We ran the Wannier-Mott model (on r²SCAN's masses and permittivity) on Tl2B2Se7 (C2/c, #15) (remark: by the Wannier-Mott model) and found that its calculated E_b of the optical-gap exciton is 0.10 eV. We ran the Wannier-Mott model (on r²SCAN's masses and permittivity) on ZnBeTe2 (I-42d, #122) (remark: by the Wannier-Mott model) and found that its calculated E_b of the optical-gap exciton is 0.07 eV. When orthorhombic distrontium germanide is calculated with the Wannier-Mott model (on r²SCAN's masses and permittivity) (remark: by the Wannier-Mott model), the calculated E_b of the optical-gap exciton is 0.01 eV. We ran the Wannier-Mott model (on r²SCAN's masses and permittivity) on B20 RuGe (P213, #198) (remark: by the Wannier-Mott model) and found that its calculated E_b of the optical-gap exciton is 0.01 eV. We ran the Wannier-Mott model (on r²SCAN's masses and permittivity) on chalcopyrite lithium indium selenide (remark: by the Wannier-Mott model) and found that its calculated E_b of the optical-gap exciton is 0.08 eV. We ran the Wannier-Mott model (on r²SCAN's masses and permittivity) on BaB2Se6 (Cmce, #64) (remark: by the Wannier-Mott model) and found that its calculated E_b of the optical-gap exciton is 0.11 eV. We ran the Wannier-Mott model (on r²SCAN's masses and permittivity) on spinel ZnIn2O4 (Fd-3m) (remark: by the Wannier-Mott model) and found that its calculated E_b of the optical-gap exciton is 0.15 eV. When Ag3PTe4 (Pmn21, #31) is calculated with the Wannier-Mott model (on r²SCAN's masses and permittivity) (remark: by the Wannier-Mott model), the calculated E_b of the optical-gap exciton is 0.00 eV. We ran the Wannier-Mott model (on r²SCAN's masses and permittivity) on BaIn4Se7 (Pmn21, #31) (remark: by the Wannier-Mott model) and found that its calculated E_b of the optical-gap exciton is 0.06 eV. We ran the Wannier-Mott model (on r²SCAN's masses and permittivity) on BaMgSbF (P4/nmm) (remark: by the Wannier-Mott model) and found that its calculated E_b of the optical-gap exciton is 0.08 eV.